[DFT (r2SCAN)] tetragonal CdIn3Mg4 (P4/mmm): unit cell dimension a = 3.203 Å, c-axis lattice parameter = 17.33 Å, ρ = 5.177 g/cm3, mean NN distance = 3.119 Å, mean separation ⟨d⟩ between cadmium and its 12 closest neighbors = 3.115 Å
[DFT (r2SCAN)] monoclinic AlZnNi4 (C2/m): ΔHf = -0.26 eV atom⁻¹
[hybrid DFT (HSE06)] BaPtGe3 (I4mm), Bi substituting for Ge (5-fold site), 1 in 15: substitutional energy = 0.35 eV
[DFT (PBEsol)] orthorhombic Ag6Au2Sb(010) slab (Immm), 4.3 Å thin film (remark: doubtful): workfunction = 4.23 eV
[vdW-DF2] monoclinic Cu2Ag8Mn (C2/m): near-Fermi-level density of states (DOS, window half-width ≈ 0.4 eV) = 0.342 states/eV per atom, spin polarization near the Fermi level = -20.63 %, maximum spin magnetic moment on a single atom = 3.772 Bohr magnetons
[hybrid DFT (HSE06)] monoclinic gallium(III) telluride (Cm), neutral missing Te atom (2-fold site), 35-atom cell, Te-rich growth conditions (remark: doubtful: it includes the strain energy of another functional's geometry): defect formation energy = 1.05 eV
[hybrid DFT (HSE06)] monoclinic Ba2GeSe4 (P21/m), S-on-Se substitution (site 2 of 3), 1 out of 16 (remark: doubtful: it includes the strain energy of another functional's geometry): substitutional energy = -0.02 eV
[DFT (r2SCAN)] tetragonal Co2SrN2 (I4/mcm), neutral missing Sr atom, 30-atom supercell: mean radial shift ⟨Δr⟩ of the defect's first neighbours (negative if inward) = 0.024 Å, max. displacement of host atoms = 0.047 Å
[MS-PBEl] monoclinic AgYCaSrSe4 (P2/m): harmonic mean of the directional hole effective masses = 0.602 m₀
[hybrid DFT (HSE06)] monoclinic SrBa2B2O6 (C2/m), neutral Li at an interstitial site, 33-atom supercell: calculated widest band gap in the vicinity of the Fermi level = 4.067 eV, calculated energy gap between occupied and unoccupied states = 0.649 eV, total magnetic moment per cell = 1 Bohr magnetons, maximum spin magnetic moment on a single atom = 0.062 Bohr magnetons
[r2SCAN0] monoclinic ZrBrClI2 (C2): calculated band gap = 4.18 eV
[MACE-MPA-0 (machine-learned potential)] TiSn2S6 (R-3) (remark: doubtful: it includes the strain energy of another functional's geometry): ΔHf = -0.61 eV atom⁻¹
[DFT (r2SCAN)] RbVCl6 (C2/m): unit cell dimension a = 9.869 Å, unit-cell edge length b = 7.052 Å, c-axis lattice parameter = 8.137 Å, ρ = 2.490 g/cm3, mean NN distance = 2.410 Å, lattice parameter β (conventional cell) = 124.7 degrees
[hybrid DFT (HSE06)] GaZnNi4Hf2, (10-10) film, ca. 10 Å thick, outermost nickel exchanged for platinum (remark: doubtful): near-Fermi-level density of states (DOS, window half-width ≈ 0.2 eV) = 0.321 states/eV per atom
[DFT (PBEsol)] orthorhombic tin dioxide (Pnma), neutral missing Sn atom (site 2 of 2), 48-atom supercell: total magnetic moment per cell = 4 Bohr magnetons, maximum spin magnetic moment on a single atom = 0.679 Bohr magnetons
[HISS] monoclinic Pd8SbSe2 (C2/m): near-Fermi-level density of states (DOS, window half-width ≈ 0.4 eV) = 0.349 states/eV per atom
[HISS+SOC] rhombohedral calcium stannate(10-11) slab (R-3), 13.6 Å thin film: EA = 2.06 eV
[DFT (r2SCAN)] monoclinic B48C11As (Cm): unit cell dimension a = 10.38 Å, unit-cell edge length b = 11.25 Å, c-axis lattice parameter = 8.809 Å
[DFT-LDA] trigonal Zn3S2Se (P31m): calculated band gap = 1.45 eV
[HISS] PtAu (P63/mmc), (10-10) surface, 9.7 Å film (remark: doubtful: it includes the strain energy of another functional's geometry): surface energy γ = 1.19 J/m^2
[hybrid DFT (HSE06)] cubic CaSiO3 perovskite (Pm-3m), Co substituting for Ca, 12.5% Co (remark: doubtful: the cell's symmetry or starting geometry may have kept it from a lower structure): calculated widest band gap in the vicinity of the Fermi level = 3.975 eV, calculated energy gap between occupied and unoccupied states = 3.975 eV, maximum spin magnetic moment on a single atom = 2.817 Bohr magnetons
[DFT-LDA] hexagonal silver fluoride(10-10) slab (P63/mmc), 13.2 Å thin film: near-Fermi-level density of states (DOS, window half-width ≈ 0.2 eV) = 0.205 states/eV per atom
[MS-PBEl] D88 Zr5Si3, Mo-on-Zr substitution (8-fold site), 1 out of 20 (remark: doubtful: it includes the strain energy of another functional's geometry): substitutional energy = 0.55 eV
[hybrid DFT (HSE06)] Ta2Mo3S10, neutral Mo-on-Ta antisite (site 2 of 2) in a sheet, 30-atom cell: calculated widest band gap in the vicinity of the Fermi level = 1.212 eV, calculated energy gap between occupied and unoccupied states = 0.000 eV